DFT results

compound, system, method, remark, result
β-silicon carbide, "Mo substitutional on Si, N↑ − N↓ equivalent to 0 μB at q = +2 and 1 μB at q = +1", HSE, -, configuration coordinate displacement ΔQ for the +2/+1 transition 0.58 amu^½ Å; largest shift in atomic position between the relaxed +2 and +1 charge states 0.05 Å
α-alumina, "Ni substitutional on Al, N↑ − N↓ equivalent to 1 μB at q = 0 and 2 μB at q = -1", HISS, -, configuration coordinate displacement ΔQ for the 0/-1 transition 1.47 amu^½ Å; largest shift in atomic position between the relaxed 0 and -1 charge states 0.13 Å
m-hafnium oxide, "complex of a Lu substitutional on Hf and an In substitutional on Hf, N↑ − N↓ equivalent to 0 μB at q = 0 and 1 μB at q = -1", r²SCAN, one charge is never the lowest (negative U), configuration coordinate displacement ΔQ for the 0/-1 transition 6.31 amu^½ Å; largest shift in atomic position between the relaxed 0 and -1 charge states 1.02 Å